Computed values

| compound | space group | theory | result |
|---|---|---|---|
| SnGeTe3 | P-31m | r²SCAN+rVV10 | Ge–Ge nearest-neighbor distance 2.43 Å; Ge–Te nearest-neighbor distance 2.58 Å; Sn–Te nearest-neighbor distance 3.09 Å |
| sarabauite (CaSb10O10S6) | - | r2SCAN | electron density-of-states effective mass 6.9 m0; 300 K effective density of conduction-band states NC 4.5e+20 cm^-3; energy distance from the lowest conduction band to the next 0.00 eV; hole effective mass 2.9 m0; hole DOS effective mass 4.5 m0; valence band effective density of states Nv at room temperature 2.4e+20 cm^-3 |
| intermetallic Pd2Bi | Cmc21 | r2SCAN | real permittivity ε′ at 633 nm -6.5; imaginary dielectric function ε2(633 nm) 19 |
| calcium indium antimonide Ca11InSb9 | Iba2 | r²SCAN+rVV10 | bulk-to-shear modulus ratio 1.55; longitudinal wave velocity 4.16 km/s; transverse acoustic velocity 2.45 km/s; Debye sound velocity vD 2.71 km/s; TD 261 K; theoretical minimum κL 0.53 W/mK |